DFT results

- cubic CaGeF<sub>6</sub> (No. 225): vdW-DF2 E<sub>f</sub> -3.19 eV/atom
- orthorhombic In<sub>4</sub>AlP<sub>4</sub>Sb (No. 44): DFT-HSE06 E<sub>f</sub> -0.34 eV/atom
- rhombohedral H<sub>6</sub>S<sub>2</sub>IBr (No. 160): PBEsol+D3(BJ) (remark: doubtful: it relaxed to a cell whose proportions differ from the given one's by over 8%) E<sub>f</sub> -0.37 eV/atom
- orthorhombic TaAgInSn (No. 47): DFT-PBEsol E<sub>f</sub> 0.20 eV/atom
- trigonal SnB<sub>2</sub>O<sub>3</sub>Br<sub>2</sub> (No. 157): DFT-r2SCAN (remark: doubtful: it includes the strain energy of another functional's geometry) E<sub>f</sub> -1.46 eV/atom
- orthorhombic Ta<sub>3</sub>Ge<sub>4</sub>Si<sub>2</sub> (No. 21): DFT-PBEsol E<sub>f</sub> -0.39 eV/atom
- tetragonal TiMo<sub>2</sub>Cr (No. 123): MS0 E<sub>f</sub> 0.03 eV/atom
- hexagonal TiAl<sub>2</sub> (No. 191): DFT-HSE06 (remark: doubtful: it includes the strain energy of another functional's geometry) E<sub>f</sub> -0.32 eV/atom
- tetragonal LaTiZnGe<sub>2</sub> (No. 119): DFT (LDA) E<sub>f</sub> -0.64 eV/atom
- NaIn3As2Te2 (P-4m2): DFT-r2SCAN E<sub>f</sub> -0.55 eV/atom
- cubic Ba<sub>2</sub>RhVO<sub>6</sub> (No. 225): DFT-PBEsol E<sub>f</sub> -2.36 eV/atom
- tetragonal Pd<sub>3</sub>Al (No. 139): DFT-r2SCAN E<sub>f</sub> -0.62 eV/atom